Calculated properties

Cu adatom on Co(2 ML)/Cu(111), pseudomorphic
functional: r2SCAN+rVV10
remark: not checked against measurements; the added element's arrangement is assumed
lowest hopping diffusion barrier: 0.074 eV

single Cu adatom on Mo(110) with 0.25 ML Ge substituted into the top layer
functional: r2SCAN+rVV10
remark: not checked against measurements; the added element's arrangement is assumed
lowest hopping diffusion barrier: 0.456 eV
E_exch, barrier for swapping with a top-layer atom: 0.721 eV

single Co adatom on one layer of pseudomorphic Rh on Ru(0001)
functional: GGA-PBEsol
remark: not checked against measurements; the added element's arrangement is assumed
lowest hopping diffusion barrier: 0.232 eV

single Mo adatom on W(110) with 0.25 ML Zr substituted into the top layer
functional: r2SCAN+rVV10
remark: not checked against measurements; the added element's arrangement is assumed
lowest hopping diffusion barrier: 2.128 eV